Simulation summary

Within LAK on r2SCAN geometries, a Zn atom (bonded to 4 O; 3.10 Å from the defect) at an O vacancy (charge +2; the missing O was bonded to 1 In and 3 Zn; nearest metals Zn at 2.2 Å, Zn at 2.4 Å, Zn at 2.4 Å, In at 2.6 Å and Zn at 3.1 Å) in amorphous InZnO_x (In/Zn = 1/3) (remark: such values missed their lab check; a learned potential made the glass; the sign means little, as η is near 1) is found to have a QCC C_Q for Zn-67 of 20.7 MHz.